At the DFT (PBEsol) level, Au$_{3}$CuSc$_{4}$ (space group P4/mmm, #123) shows a mean density of states in a window of roughly ±0.2 eV centred on E$_{F}$ of 0.750 states/eV per atom.